{"formula": "V_O near the a-SiO₂/a-InGaZnO₄ interface, model 2", "case": "0.4 Å into the amorphous SiO2 from interface 1", "xc": "HISS", "remark": "one site in one model; includes a wider rearrangement of the stack; an unsure charge correction; the same calculation in HSE06 missed its lab check", "trap energy E_T − E_V for the +2/0 transition, with respect to the a-InGaZnO₄ valence band [eV]": 2.19}